Task: estimate the r²SCAN result for MgZn4Se5 (space group P3m1) (remark: signs depend on the cell's orientation).
Answer: electronic contribution to the Pockels coefficient r33 1.86 pm/V, electronic contribution to the Pockels coefficient r13 -0.87 pm/V, electronic contribution to the Pockels coefficient r51 -0.88 pm/V and electronic contribution to the Pockels coefficient r22 0.36 pm/V

Q: What does r²SCAN give for Ag₂PbGeS₄ (space group Ama2) (remark: signs depend on the cell's orientation)?
A: The electronic contribution to the Pockels coefficient r51 is 1.69 pm/V, the electronic contribution to the Pockels coefficient r33 is 0.48 pm/V, the electronic contribution to the Pockels coefficient r13 is 1.60 pm/V, the electronic contribution to the Pockels coefficient r23 is -1.22 pm/V and the electronic contribution to the Pockels coefficient r42 is -1.22 pm/V.

Task: estimate the r²SCAN result for Ag₂In₂GeS₆ (space group Cc) (remark: signs depend on the cell's orientation).
Answer: electronic contribution to the Pockels coefficient r11 -0.65 pm/V, electronic contribution to the Pockels coefficient r42 -0.81 pm/V, electronic contribution to the Pockels coefficient r53 0.63 pm/V, electronic contribution to the Pockels coefficient r31 0.62 pm/V, electronic contribution to the Pockels coefficient r23 -0.86 pm/V and electronic contribution to the Pockels coefficient r13 -0.38 pm/V

Task: estimate the r²SCAN result for KLiBeF4 (space group P63) (remark: signs depend on the cell's orientation).
Answer: electronic contribution to the Pockels coefficient r33 -0.21 pm/V, electronic contribution to the Pockels coefficient r41 0.00 pm/V, electronic contribution to the Pockels coefficient r13 0.12 pm/V and electronic contribution to the Pockels coefficient r51 0.12 pm/V

Q: What does r²SCAN and r²SCAN+rVV10 give for Ga₇Te₁₀ (gallium telluride) (space group R32) (remark: signs depend on the cell's orientation)?
A: The electronic contribution to the Pockels coefficient r11 is 1.69 pm/V and the electronic contribution to the Pockels coefficient r41 is 0.00 pm/V.

Q: What does r²SCAN give for Ta₃Sb(PO₄)₆ (space group R3) (remark: signs depend on the cell's orientation)?
A: The electronic contribution to the Pockels coefficient r33 is -0.70 pm/V, the electronic contribution to the Pockels coefficient r41 is 0.00 pm/V, the electronic contribution to the Pockels coefficient r51 is 0.36 pm/V, the electronic contribution to the Pockels coefficient r22 is 0.61 pm/V, the electronic contribution to the Pockels coefficient r13 is 0.35 pm/V and the electronic contribution to the Pockels coefficient r11 is 0.18 pm/V.

Q: What does r²SCAN give for ordered Cd₀.₂Zn₀.₈Se (space group I-4m2) (remark: signs depend on the cell's orientation)?
A: The electronic contribution to the Pockels coefficient r51 is 2.46 pm/V and the electronic contribution to the Pockels coefficient r13 is 2.48 pm/V.

Q: What does r²SCAN and r²SCAN+rVV10 give for β-NaFeO2-type lithium selenoindate (remark: signs depend on the cell's orientation)?
A: The electronic contribution to the Pockels coefficient r33 is -2.91 pm/V, the electronic contribution to the Pockels coefficient r23 is 1.24 pm/V, the electronic contribution to the Pockels coefficient r51 is 1.21 pm/V, the electronic contribution to the Pockels coefficient r13 is 1.22 pm/V and the electronic contribution to the Pockels coefficient r42 is 1.19 pm/V.

Q: What does r²SCAN give for AgAl3As2Se2 (space group P-4m2) (remark: signs depend on the cell's orientation)?
A: The electronic contribution to the Pockels coefficient r51 is -1.04 pm/V and the electronic contribution to the Pockels coefficient r13 is -1.06 pm/V.

Q: What does r²SCAN and r²SCAN+rVV10 give for Sr₃As₄ (strontium arsenide) (space group Fdd2) (remark: signs depend on the cell's orientation)?
A: The electronic contribution to the Pockels coefficient r33 is -1.34 pm/V, the electronic contribution to the Pockels coefficient r42 is -1.05 pm/V, the electronic contribution to the Pockels coefficient r51 is -1.39 pm/V, the electronic contribution to the Pockels coefficient r23 is -0.98 pm/V and the electronic contribution to the Pockels coefficient r13 is -1.00 pm/V.

Task: estimate the r²SCAN result for Bi₁₄O₁₆(SeO₄)₅ (space group C2) (remark: signs depend on the cell's orientation).
Answer: electronic contribution to the Pockels coefficient r32 0.19 pm/V, electronic contribution to the Pockels coefficient r43 0.18 pm/V, electronic contribution to the Pockels coefficient r22 0.16 pm/V, electronic contribution to the Pockels coefficient r41 0.10 pm/V, electronic contribution to the Pockels coefficient r52 0.10 pm/V and electronic contribution to the Pockels coefficient r61 0.01 pm/V

Q: What does r²SCAN give for Cu₂InBSe₄ (space group I-4) (remark: signs depend on the cell's orientation)?
A: The electronic contribution to the Pockels coefficient r51 is 3.80 pm/V, the electronic contribution to the Pockels coefficient r13 is 3.85 pm/V, the electronic contribution to the Pockels coefficient r41 is 0.73 pm/V and the electronic contribution to the Pockels coefficient r63 is 0.74 pm/V.

Task: estimate the r²SCAN result for Sr₃Al₃Ge₂SbO₁₄ (space group P321) (remark: signs depend on the cell's orientation).
Answer: electronic contribution to the Pockels coefficient r11 0.49 pm/V and electronic contribution to the Pockels coefficient r41 0.00 pm/V

Task: estimate the r²SCAN result for Zn₂SnSiAs₄ (space group I-4) (remark: signs depend on the cell's orientation).
Answer: electronic contribution to the Pockels coefficient r41 3.50 pm/V, electronic contribution to the Pockels coefficient r63 3.51 pm/V, electronic contribution to the Pockels coefficient r51 0.66 pm/V and electronic contribution to the Pockels coefficient r13 0.67 pm/V

Task: estimate the r²SCAN result for Na3SbO3 (space group I-43m) (remark: signs depend on the cell's orientation).
Answer: electronic contribution to the Pockels coefficient r41 0.10 pm/V

Task: estimate the r²SCAN result for zinc monosulfide (space group P6₃mc) (remark: signs depend on the cell's orientation).
Answer: electronic contribution to the Pockels coefficient r33 -1.56 pm/V, electronic contribution to the Pockels coefficient r13 0.76 pm/V and electronic contribution to the Pockels coefficient r51 0.76 pm/V

Task: estimate the r²SCAN result for ZnBeS2 (space group Pna21) (remark: signs depend on the cell's orientation).
Answer: electronic contribution to the Pockels coefficient r33 1.12 pm/V, electronic contribution to the Pockels coefficient r23 -0.46 pm/V, electronic contribution to the Pockels coefficient r42 -0.46 pm/V, electronic contribution to the Pockels coefficient r51 -0.37 pm/V and electronic contribution to the Pockels coefficient r13 -0.38 pm/V

Task: estimate the r²SCAN result for Ca₂YBiO₆ (calcium yttrium bismuth oxide) (space group R3) (remark: signs depend on the cell's orientation).
Answer: electronic contribution to the Pockels coefficient r33 1.42 pm/V, electronic contribution to the Pockels coefficient r22 -1.62 pm/V, electronic contribution to the Pockels coefficient r13 -0.75 pm/V, electronic contribution to the Pockels coefficient r51 -0.78 pm/V, electronic contribution to the Pockels coefficient r11 -0.60 pm/V and electronic contribution to the Pockels coefficient r41 0.00 pm/V

Q: What does r²SCAN give for LaYV2O8 (space group I-4m2) (remark: signs depend on the cell's orientation)?
A: The electronic contribution to the Pockels coefficient r13 is 0.17 pm/V and the electronic contribution to the Pockels coefficient r51 is 0.14 pm/V.

Task: estimate the r²SCAN result for RbZn₂(BO₃)Br₂ (space group R32) (remark: signs depend on the cell's orientation).
Answer: electronic contribution to the Pockels coefficient r11 -0.41 pm/V and electronic contribution to the Pockels coefficient r41 0.00 pm/V

Task: estimate the r²SCAN result for Rb₂LiVO₄ (rubidium lithium vanadium oxide) (space group Cmc2₁) (remark: signs depend on the cell's orientation).
Answer: electronic contribution to the Pockels coefficient r51 -1.29 pm/V, electronic contribution to the Pockels coefficient r13 -1.30 pm/V, electronic contribution to the Pockels coefficient r33 0.68 pm/V, electronic contribution to the Pockels coefficient r23 0.32 pm/V and electronic contribution to the Pockels coefficient r42 0.31 pm/V

Task: estimate the r²SCAN result for Na₅Pr₄Ge₄O₁₆F (space group I-4) (remark: signs depend on the cell's orientation).
Answer: electronic contribution to the Pockels coefficient r63 -0.01 pm/V, electronic contribution to the Pockels coefficient r13 0.15 pm/V, electronic contribution to the Pockels coefficient r51 0.15 pm/V and electronic contribution to the Pockels coefficient r41 -0.01 pm/V

Task: estimate the r²SCAN result for brownmillerite Sr₂ScGaO₅ (remark: signs depend on the cell's orientation).
Answer: electronic contribution to the Pockels coefficient r33 -0.22 pm/V, electronic contribution to the Pockels coefficient r13 0.39 pm/V, electronic contribution to the Pockels coefficient r51 0.38 pm/V, electronic contribution to the Pockels coefficient r42 0.21 pm/V and electronic contribution to the Pockels coefficient r23 0.20 pm/V

Task: estimate the r²SCAN result for NaYP2O7 (space group P21) (remark: signs depend on the cell's orientation).
Answer: electronic contribution to the Pockels coefficient r22 0.56 pm/V, electronic contribution to the Pockels coefficient r32 -0.30 pm/V, electronic contribution to the Pockels coefficient r12 -0.28 pm/V, electronic contribution to the Pockels coefficient r61 -0.29 pm/V, electronic contribution to the Pockels coefficient r43 -0.30 pm/V and electronic contribution to the Pockels coefficient r41 -0.06 pm/V